Calculated properties

## amorphous InGaZnO₄ generated with a cooling rate of 3 K/ps, O atom (bonded to 2 In, 1 Ga and 1 Zn; 3.96 Å from the defect) at interstitial H (charge +1; as a hydroxyl; nearest metals Zn at 2.3 Å, Ga at 2.4 Å, Zn at 2.4 Å, In at 2.6 Å and Zn at 2.7 Å)
HSE06 on r2SCAN geometries results
remark: such values missed their lab check; a learned potential made the glass; the sign means little, as η is near 1
¹⁷O QCC (C_Q): -3.51 MHz